When substitutional iron on the mercury site in cinnabar-type mercury(II) telluride (1 in 12) is calculated with PBEsol (remark: doubtful: the moment doesn't fit the electron count, so bands are partly filled on this k-mesh), the calculated energy gap between occupied and unoccupied states is 0.000 eV.